DFT results

Compound & Case & Functional & Remark & E_B(O 1s) − ⟨E_B(O 1s, defect-free film)⟩ [eV] \\
\hline
amorphous InGaZnO4 & O atom (of a hydroxyl; neighbours Zn at 2.01 Å (which has 4 O), Zn at 2.02 Å (5 O), In at 2.17 Å (6 O); H at 1.002 Å; 1.0 Å from the defect) at an O vacancy holding two H (charge +2; as one H on metal and a hydroxyl; the missing O was bonded to 1 In, 1 Ga and 1 Zn; nearest metals Ga at 1.8 Å, In at 2.4 Å, Zn at 2.5 Å, Zn at 3.0 Å and Ga at 3.6 Å) & r²SCAN ΔSCF & a learned potential made the glass; without the cell's charged background, about 0.2 eV higher per unit of positive charge & 0.99 \\